## TiCo6Sn6 in P6/mmm
PBEsol results
density of states within about 0.4 eV of the Fermi energy: 1.052 states/eV per atom
spin polarization P close to the Fermi level: 2.45 %
Voigt–Reuss–Hill shear modulus: 81.42 GPa
VRH Young's modulus: 208.1 GPa
C11: 264.6 GPa
C12: 94.12 GPa

## monoclinic RuV₁₁ in C2/m, #12, Fe_V center (site 3 of 5), 1 in 22
r2SCAN results
density of states within about 0.4 eV of the Fermi energy: 1.120 states/eV per atom

## hexagonal Zr₄C₂SbS in P6̄m2, #187, neutral Vac_S center, 32-atom cell
mBEEF results
density of states within about 0.4 eV of the Fermi energy: 0.399 states/eV per atom

## hexagonal GaNiTi₄N₂ in P6̄m2, #187, Ge_Ga center, 1 in 4
LDA results
density of states within about 0.4 eV of the Fermi energy: 0.613 states/eV per atom

## triclinic Ni₄Hf₃As₄ in P1, #1
mBEEF results
density of states within about 0.4 eV of the Fermi energy: 0.319 states/eV per atom

## tetragonal copper monoxide in P4₂/mmc, #131
LDA+U+SOC results
density of states within about 0.4 eV of the Fermi energy: 0.508 states/eV per atom

## BaPtAuAs2 in Cmme
vdW-DF-cx results
density of states within about 0.4 eV of the Fermi energy: 0.302 states/eV per atom

## TaNb2WS8 in P-6m2, P substituting for S (site 3 of 4), 1 in 32
OFR2 results
remark: doubtful: the cells may differ in a second way, such as a distortion that only some of them made, so their differences needn't come from the stated change
density of states within about 0.4 eV of the Fermi energy: 0.506 states/eV per atom

## orthorhombic Au₃SrBa in Amm2, #38
PBEsol results
density of states within about 0.4 eV of the Fermi energy: 0.447 states/eV per atom
E_mix (ref. Ba₂Au₃ and Sr₂Au₃, both Cmcm): 5.992 meV atom⁻¹

## tetragonal FeW₂Ta₃ in P4/mmm, #123, Cu_Fe center, 1 in 4
r2SCAN results
density of states within about 0.4 eV of the Fermi energy: 0.717 states/eV per atom
spin polarization P close to the Fermi level: 13.62 %
total spin magnetic moment of the cell: 2.067 μB
largest local magnetic moment (spin contribution): 1.754 μB

## Pd2AuSe3 in P-3m1, neutral Au vacancy, 36-atom cell
r2SCAN results
density of states within about 0.4 eV of the Fermi energy: 0.391 states/eV per atom

## Co2ZrSi2 in I4/mmm, Ga substituting for Co, 1 in 10
r2SCAN results
density of states within about 0.4 eV of the Fermi energy: 0.523 states/eV per atom

## monoclinic Ti₆O₇ in C2/m, #12, Se_O center (site 3 of 4), 1 in 14
HSE06 results
density of states within about 0.4 eV of the Fermi energy: 0.233 states/eV per atom

## rhombohedral Fe₃MnSi₄ in R3, #146
AM05 results
density of states within about 0.4 eV of the Fermi energy: 0.902 states/eV per atom
spin polarization P close to the Fermi level: -5.31 %
largest local magnetic moment (spin contribution): 0.432 μB

## cubic Rh₃Ti in Pm3̄m, #221, Ru_Ti center, 1 in 8
BEEF-vdW results
density of states within about 0.4 eV of the Fermi energy: 0.905 states/eV per atom

## hexagonal Al₂Cu₃Ti in P6₃/mmc, #194, In_Al center, 1 in 12
HSEsol results
density of states within about 0.4 eV of the Fermi energy: 0.367 states/eV per atom

## tetragonal AuRhFe₂ in P4/mmm, #123, neutral Fe_Rh center, 32-atom cell
r2SCAN results
density of states within about 0.4 eV of the Fermi energy: 0.617 states/eV per atom
spin polarization P close to the Fermi level: -62.68 %

## CsCl-type AlPd
HSE06 results
density of states within about 0.4 eV of the Fermi energy: 0.285 states/eV per atom

## ZrTi3V8 in P3m1, Fe substituting for V (site 1 of 4), 1 in 24
vdW-DF3-opt1 results
density of states within about 0.4 eV of the Fermi energy: 1.660 states/eV per atom

## tetragonal Zr₃Te in P4/mmm, #123
v2-sregTM results
density of states within about 0.4 eV of the Fermi energy: 0.909 states/eV per atom

## ZrVPt6 in P4/mmm, neutral Zr vacancy, 32-atom cell
PBEsol results
density of states within about 0.4 eV of the Fermi energy: 0.801 states/eV per atom
spin polarization P close to the Fermi level: 38.61 %
largest local magnetic moment (spin contribution): 0.966 μB

## monoclinic Al₂Zn₃Ag₃ in C2/m, #12, neutral Al_Ag center (14-fold site), 32-atom cell
PBEsol results
density of states within about 0.4 eV of the Fermi energy: 0.237 states/eV per atom

## V3Al in P4/mmm
mTASK results
density of states within about 0.4 eV of the Fermi energy: 0.737 states/eV per atom

## tetragonal NbVO₄ in P4̄2₁m, #113, H_O center (next to 2 Nb and 1 V), 12.5% H
PBEsol results
density of states within about 0.4 eV of the Fermi energy: 0.412 states/eV per atom
spin polarization P close to the Fermi level: 41.95 %
total spin magnetic moment of the cell: 4.989 μB
largest local magnetic moment (spin contribution): 1.921 μB